{"formula": "ordered Sn0.5Si0.5S2", "sg": "I-4", "xc": "revPBE0", "calculated minimum direct band gap [eV]": 4.235}